Calculated properties

Task: estimate the HSE06 result for a (010)-oriented film of HfCo6Zn5 (about 12 Å thick ({110} on the underlying cubic axes), with Li for the outermost Zn).
Answer: theoretical band gap 0.0 eV

Q: What does r²SCAN give for the (100) surface of RuWO5 [Pmma] (5.8 Å film)?
A: The surface energy is 1.1 J/m2.

Q: What does LDA give for Sc3Si5 [P31m]?
A: The density of states within about 0.4 eV of the Fermi level is 0.370 states/eV per atom.

Q: What does r²SCAN give for the (10-10) surface of Nb2W3Mo4 [P-3m1] (7.7 Å film)?
A: The density of states within about 0.2 eV of the Fermi level is 0.769 states/eV per atom.

Q: What does MS1 give for Ag2CuTaTe4 [P-42m]?
A: The formation energy is -0.3 eV/atom.

Q: What does r²SCAN give for a silver atom occupying a silicon lattice site (Ag_Si) in CsCl-type ruthenium monosilicide (1 in 16)?
A: The density of states within about 0.4 eV of the Fermi level is 0.210 states/eV per atom.

Q: What does PBEsol give for an indium atom occupying a silicon lattice site (In_Si) in Sc2Co3Si [P6_3/mmc] (1 in 6)?
A: The density of states within about 0.4 eV of the Fermi level is 1.013 states/eV per atom.

Task: estimate the HSE06 result for the (100) surface of layered perovskite Sr2RuO4 [I4/mmm] (5.7 Å film).
Answer: work function 3.6 eV

Q: What does HSE06 give for a (100) film of RhCo2Pt (about 7 Å thick, with Al for the outermost Co)?
A: The net magnetic moment is 0.8 μB/atom.

Q: What does r²SCAN give for a platinum atom occupying a silicon lattice site (Pt_Si) (site 1 of 2) in silicon(IV) oxide [P-1] (1 in 12)?
A: The substitution energy is 10.8 eV.

Task: estimate the r²SCAN result for RbK2NbO4 [I-42m] (remark: doubtful).
Answer: hole mass (harmonic mean over directions) 3.929 m_e

Task: estimate the PBEsol result for a (110) slab of inverse Heusler Mn2CoGa (8.0 Å film) (remark: doubtful).
Answer: surface energy 2.7 J/m2